Computed values

In2Ga2PSb3 in P3m1, +1.6% uniaxial strain along [0001], other dimensions held
functional: r2SCAN meta-GGA
average nearest-neighbor distance: 2.669 Å
minimum first-shell distance around In: 2.586 Å
longest In–X distance (X = first-shell neighbor): 2.835 Å